Calculated properties

We ran PBEsol (partly with r2SCAN force constants) + T-matrix and Boltzmann transport on a substitutional S atom in carbon (Fd3̄m) (q = +1, 1 unpaired spin, defect density 1e20 cm⁻³, without phonon-carrier scattering) (remark: the same calculation in r2SCAN missed its lab check on dopants that give free carriers; leaves out scattering by the defect's spin or reorientation; from a small supercell, whose images affect the defect strongly; the force constants are rough) and found that its phonon thermal conductivity at 300 K with mean free paths limited to 20 nm by boundary scattering is 59.4 W/m·K, its phonon thermal conductivity at 300 K with mean free paths limited to 100 nm by boundary scattering is 143 W/m·K and its phonon thermal conductivity at 300 K with mean free paths limited to 1000 nm by boundary scattering is 261 W/m·K.